Computed values

A (100) slab of Hg2SnSiAs4 [I-4, #82] (12.0 Å slab) was studied in r²SCAN, where its nearest-neighbor distance averaged over all atoms equals 2.485 angstrom, its geometric slab thickness excluding atomic radii equals 12.16 angstrom and its shortest interatomic distance equals 2.373 angstrom. Within r²SCAN, the (100) surface of Zr3CoBi [P21/m] (13.5 Å film) is found to have a nearest-neighbor distance averaged over all atoms of 2.636 angstrom, a geometric slab thickness excluding atomic radii of 11.60 angstrom and a shortest interatomic distance of 2.380 angstrom. The (11-20) surface of LaSeF [P63/mmc] (8.4 Å film) was studied in r²SCAN, where its nearest-neighbor distance averaged over all atoms equals 2.573 angstrom, its geometric slab thickness excluding atomic radii equals 6.748 angstrom and its shortest interatomic distance equals 2.257 angstrom. Within r²SCAN, the (001) surface of ZrVGe [I4/mmm] (7.2 Å film) is found to have a nearest-neighbor distance averaged over all atoms of 2.649 angstrom, a geometric slab thickness excluding atomic radii of 4.635 angstrom and a shortest interatomic distance of 2.633 angstrom. A (010) slab of ordered Ba0.5Sr0.5Ge [Pmc2_1, #26] (12.5 Å slab) was studied in r²SCAN, where its nearest-neighbor distance averaged over all atoms equals 2.921 angstrom, its geometric slab thickness excluding atomic radii equals 11.36 angstrom and its shortest interatomic distance equals 2.604 angstrom. The (010) surface of Rb2TiBr4I2 [C2/m] (7.5 Å film) was studied in HSE06, where its nearest-neighbor distance averaged over all atoms equals 2.801 angstrom, its geometric slab thickness excluding atomic radii equals 7.297 angstrom and its shortest interatomic distance equals 2.450 angstrom. Within PBEsol, a (110) film of IrRhZnSn (about 9 Å thick, with Co for the outermost Ir) is found to have a nearest-neighbor distance averaged over all atoms of 2.587 angstrom, a distance between the outermost atomic planes of 6.897 angstrom and a minimum distance d_min from a substitution site to any atom in the rest of the slab of 2.491 angstrom. A (11-20) slab of Mo2GaB [P6_3/mmc, #194] (6.2 Å slab) was studied in r²SCAN, where its nearest-neighbor distance averaged over all atoms equals 2.249 angstrom, its geometric slab thickness excluding atomic radii equals 4.984 angstrom and its shortest interatomic distance equals 2.112 angstrom. Within r²SCAN, a (101) slab of Mg2NbPd3 [P4/mmm, #123] (14.1 Å slab) is found to have a nearest-neighbor distance averaged over all atoms of 2.694 angstrom, a geometric slab thickness excluding atomic radii of 13.31 angstrom and a shortest interatomic distance of 2.644 angstrom. Within HSE06, a (101) slab of BaBe2N2 [I4/mcm, #140] (7.0 Å slab) is found to have a nearest-neighbor distance averaged over all atoms of 1.785 angstrom, a geometric slab thickness excluding atomic radii of 5.222 angstrom and a shortest interatomic distance of 1.494 angstrom. Within r²SCAN, the (101) surface of CoCuSn4 [P4/mmm] (10.8 Å film) is found to have a nearest-neighbor distance averaged over all atoms of 2.649 angstrom, a geometric slab thickness excluding atomic radii of 9.185 angstrom and a shortest interatomic distance of 2.545 angstrom. Within r²SCAN, a (110) slab of full-Heusler ScPd2Sn (4.6 Å slab) is found to have a nearest-neighbor distance averaged over all atoms of 2.666 angstrom, a geometric slab thickness excluding atomic radii of 2.387 angstrom and a shortest interatomic distance of 2.632 angstrom. Within r²SCAN, a (110) slab of Hf3P [I-4, #82] (15.0 Å slab) is found to have a nearest-neighbor distance averaged over all atoms of 2.677 angstrom, a geometric slab thickness excluding atomic radii of 13.31 angstrom and a shortest interatomic distance of 2.622 angstrom. Within HSE06, a (110) slab of HgZnSSe [P222_1, #17] (12.2 Å slab) is found to have a nearest-neighbor distance averaged over all atoms of 2.405 angstrom, a geometric slab thickness excluding atomic radii of 10.93 angstrom and a shortest interatomic distance of 2.276 angstrom. A (100) slab of Rb2AgNbSe4 [Fddd, #70] (7.5 Å slab) was studied in PBEsol, where its nearest-neighbor distance averaged over all atoms equals 2.669 angstrom, its geometric slab thickness excluding atomic radii equals 6.970 angstrom and its shortest interatomic distance equals 2.332 angstrom. A 2D form of Sb2SSeTe [Cm, #8] (1 monolayer) was studied in HSE06+D3, where its nearest-neighbor distance averaged over all atoms equals 2.755 angstrom, its distance between the outermost atomic planes equals 7.246 angstrom, its lattice parameter along the a axis equals 4.039 angstrom and its unit cell dimension b equals 20.93 angstrom. The (100) surface of La2Sb [I4/mmm] (9.1 Å film) was studied in r²SCAN, where its nearest-neighbor distance averaged over all atoms equals 3.257 angstrom, its geometric slab thickness excluding atomic radii equals 7.457 angstrom and its shortest interatomic distance equals 3.165 angstrom. A (100) slab of Ta2Si [Pnma, #62] (10.1 Å slab) was studied in r²SCAN, where its nearest-neighbor distance averaged over all atoms equals 2.557 angstrom, its geometric slab thickness excluding atomic radii equals 8.886 angstrom and its shortest interatomic distance equals 2.481 angstrom. Within HSE06, a (11-20) slab of CsKZn2As2 [P-3m1, #164] (4.2 Å slab) is found to have a nearest-neighbor distance averaged over all atoms of 2.704 angstrom, a geometric slab thickness excluding atomic radii of 5.070 angstrom and a shortest interatomic distance of 2.318 angstrom. Within r²SCAN, a (001) slab of CaMgIn [Pnma, #62] (4.4 Å slab) is found to have a nearest-neighbor distance averaged over all atoms of 2.977 angstrom, a geometric slab thickness excluding atomic radii of 2.879 angstrom and a shortest interatomic distance of 2.887 angstrom. Within r2SCAN+D3(BJ), a 2D form of Ga2S2Te [R-3m, #166] (1 monolayer) is found to have a nearest-neighbor distance averaged over all atoms of 2.484 angstrom, a distance between the outermost atomic planes of 6.320 angstrom and a lattice parameter along the a axis of 3.642 angstrom. Within r²SCAN, a (110) slab of Ta3Mo2Rh [P4/mmm, #123] (9.1 Å slab) is found to have a nearest-neighbor distance averaged over all atoms of 2.669 angstrom, a geometric slab thickness excluding atomic radii of 6.766 angstrom and a shortest interatomic distance of 2.603 angstrom. Within HSE06, a (001) slab of lambda-MnO2 (4.0 Å slab) (remark: not the ground state) is found to have a nearest-neighbor distance averaged over all atoms of 1.784 angstrom, a geometric slab thickness excluding atomic radii of 2.192 angstrom and a shortest interatomic distance of 1.777 angstrom. Within r²SCAN, a (110) slab of B2 CaHg (13.1 Å slab) is found to have a nearest-neighbor distance averaged over all atoms of 3.211 angstrom, a geometric slab thickness excluding atomic radii of 10.65 angstrom and a shortest interatomic distance of 3.175 angstrom. Within r²SCAN, the (10-10) surface of WRh5 [P-62m] (16.3 Å film) is found to have a nearest-neighbor distance averaged over all atoms of 2.644 angstrom, a geometric slab thickness excluding atomic radii of 14.94 angstrom and a shortest interatomic distance of 2.565 angstrom. Within PBEsol, the (10-10) surface of NpIrSn [P-62m] (19.0 Å film) is found to have a nearest-neighbor distance averaged over all atoms of 2.772 angstrom, a geometric slab thickness excluding atomic radii of 17.38 angstrom and a shortest interatomic distance of 2.664 angstrom. Within r²SCAN, a (10-10) slab of ScS [P6_3/mmc, #194] (12.3 Å slab) is found to have a nearest-neighbor distance averaged over all atoms of 2.591 angstrom, a geometric slab thickness excluding atomic radii of 11.40 angstrom and a shortest interatomic distance of 2.552 angstrom. Within r²SCAN, a (100) slab of La3Si2C2 [I4/mmm, #139] (3.8 Å slab) is found to have a nearest-neighbor distance averaged over all atoms of 2.135 angstrom, a geometric slab thickness excluding atomic radii of 2.945 angstrom and a shortest interatomic distance of 1.777 angstrom. A (100) slab of Zn5S2SeTe2 [I-4m2, #119] (8.1 Å slab) was studied in HSE06, where its nearest-neighbor distance averaged over all atoms equals 2.412 angstrom, its geometric slab thickness excluding atomic radii equals 7.005 angstrom and its shortest interatomic distance equals 2.288 angstrom. Within HSE06+D3, a 2D form of GaAlSeS [P-3m1, #164] (1 monolayer) is found to have a nearest-neighbor distance averaged over all atoms of 2.385 angstrom, a distance between the outermost atomic planes of 4.731 angstrom and a lattice parameter along the a axis of 3.652 angstrom. A (101) slab of Sr2CaAu2 [P4/mbm, #127] (11.8 Å slab) was studied in PBEsol, where its nearest-neighbor distance averaged over all atoms equals 3.026 angstrom, its geometric slab thickness excluding atomic radii equals 10.87 angstrom and its shortest interatomic distance equals 2.847 angstrom. A (101) slab of Nb4Ru5Zn [P4/mmm, #123] (12.3 Å slab) was studied in r²SCAN, where its nearest-neighbor distance averaged over all atoms equals 2.591 angstrom, its geometric slab thickness excluding atomic radii equals 11.49 angstrom and its shortest interatomic distance equals 2.407 angstrom.